Calculated properties

HSE06 run on α-quartz silica, Vac_Si–Hf_Si center (remark: Hf_Si–v_Si(-4) can rearrange into a lower defect; Hf_Si–v_Si(-4) has rearranged away from the named sites; Hf_Si–v_Si(-4) may not be converged; Hf_Si–v_Si can rearrange into a lower defect; v_Si(-4) may not be converged) finished: association energy (E_F at the CBM, > 0 is attractive) = 1.60 eV
r2SCAN run on rutile germanium dioxide, Si_Ge–Sb_Ge center finished: association energy (Sb_Ge (q = +1) + Si_Ge (q = 0) → (Sb_Ge–Si_Ge) (q = +1), > 0 is attractive) = 0.08 eV
HSE06 run on monoclinic gallium oxide, Mg_Ga–Be_Ga center (remark: the host may rearrange around Be_Ga–Mg_Ga(+1)) finished: association energy (Fermi level at the host's own trapped hole's level, > 0 is attractive) = 0.58 eV
r2SCAN run on wurtzite GaN in P63mc, C on N's site next to a vacancy of Ga (remark: C_N–v_Ga can rearrange into a lower defect) finished: association energy (C_N (q = -1) + Vac_Ga (q = -2) → (C_N–Vac_Ga) (q = -3), > 0 is attractive) = -0.28 eV
PBE0 run on monoclinic zirconia, Vac_O–Sr_Zr center finished: association energy (Sr_Zr (q = -2) + Vac_O (q = +2) → (Sr_Zr–Vac_O) (q = 0), > 0 is attractive) = 1.71 eV, association energy (Sr_Zr (q = -2) + Vac_O (q = +1) → (Sr_Zr–Vac_O) (q = -1), > 0 is attractive) = 1.06 eV, association energy (Sr_Zr (q = -2) + Vac_O (q = 0) → (Sr_Zr–Vac_O) (q = -2), > 0 is attractive) = 0.27 eV
PBE0 run on B4 zinc oxide, Li_Zn–Ga_Zn center (remark: Li_Zn probably holds its hole too weakly here) finished: association energy (Ga_Zn (q = +1) + Li_Zn (q = -1) → (Ga_Zn–Li_Zn) (q = 0), > 0 is attractive) = 0.54 eV
HSE06 run on diamond-cubic Ge in Fd-3m, In on Ge's site next to Sb on Ge's site finished: association energy (E_F at the VBM, > 0 is attractive) = 0.43 eV, association energy (E_F at midgap, > 0 is attractive) = 0.43 eV, association energy (E_F at the CBM, > 0 is attractive) = 0.43 eV, association energy (neutral pair from neutral constituents, > 0 is attractive) = 1.18 eV
HSE06 run on monoclinic hafnium oxide in P2_1/c, S_O–S_O center (remark: a level of S_O–S_O may be missing) finished: association energy (E_F at midgap, > 0 is attractive) = 0.50 eV, association energy (E_F at the CBM, > 0 is attractive) = 0.46 eV, association energy (neutral pair from neutral constituents, > 0 is attractive) = 0.50 eV
HSE06 run on monoclinic ordered Hf0.5Zr0.5O2 in Pc, Si_Hf–La_Hf center, ordered alloy phase (remark: the host may rearrange around La_Hf–Si_Hf(+1)) finished: association energy (La_Hf (q = 0) + Si_Hf (q = +1) → (La_Hf–Si_Hf) (q = +1), > 0 is attractive) = 0.56 eV
r2SCAN run on InGaZnO4 in P2/m, Li on Zn's site next to a vacancy of Ga, an ordered alloy (remark: Li_Zn–v_Ga(-3) can rearrange into a lower defect; Li_Zn–v_Ga can rearrange into a lower defect; v_Ga(-2) can rearrange into a lower defect; v_Ga can rearrange into a lower defect) finished: association energy (Li_Zn (q = -1) + Vac_Ga (q = -2) → (Li_Zn–Vac_Ga) (q = -3), > 0 is attractive) = -0.60 eV
PBE0 run on wurtzite AlN in P63mc, Ge on Al's site next to interstitial N (remark: the host may rearrange around Ge_Al–N_i(-4); Ge_Al–N_i(-4) may not be converged) finished: association energy (Ge_Al (q = -1) + N_i (q = -3) → (Ge_Al–N_i) (q = -4), > 0 is attractive) = 0.54 eV
PBE0 run on hexagonal lanthanum oxide in P-3m1, Vac_La–Al_La center (remark: the host may rearrange around Al_La–v_La(0); Al_La–v_La can rearrange into a lower defect; the host may rearrange around v_La(0)) finished: association energy (Al_La (q = 0) + Vac_La (q = 0) → (Al_La–Vac_La) (q = 0), > 0 is attractive) = 0.50 eV
r2SCAN run on α-alumina in R-3c, Si_Al–Hf_Al center finished: association energy (Hf_Al (q = +1) + Si_Al (q = +1) → (Hf_Al–Si_Al) (q = +2), > 0 is attractive) = -0.37 eV, association energy (Hf_Al (q = +1) + Si_Al (q = -1) → (Hf_Al–Si_Al) (q = 0), > 0 is attractive) = 2.87 eV, association energy (Hf_Al (q = -1) + Si_Al (q = -1) → (Hf_Al–Si_Al) (q = -2), > 0 is attractive) = 2.26 eV
HSE06 run on 4H-SiC in P63mc, S on C's site next to Sc on Si's site finished: association energy (S_C (q = +2) + Sc_Si (q = -1) → (S_C–Sc_Si) (q = +1), > 0 is attractive) = 1.55 eV
HSE06 run on cubic MgO (magnesium oxide) in Fm-3m, N_O–B_Mg center (remark: some electrons of B_Mg(-2) may be the host's own) finished: association energy (E_F at the CBM, > 0 is attractive) = 1.52 eV
r2SCAN run on ZnTe in F-43m, N on Te's site next to a vacancy of Zn (remark: N_Te–v_Zn can rearrange into a lower defect) finished: association energy (N_Te (q = -1) + Vac_Zn (q = 0) → (N_Te–Vac_Zn) (q = -1), > 0 is attractive) = -0.13 eV, association energy (N_Te (q = -1) + Vac_Zn (q = -1) → (N_Te–Vac_Zn) (q = -2), > 0 is attractive) = -0.28 eV, association energy (N_Te (q = -1) + Vac_Zn (q = -2) → (N_Te–Vac_Zn) (q = -3), > 0 is attractive) = -1.13 eV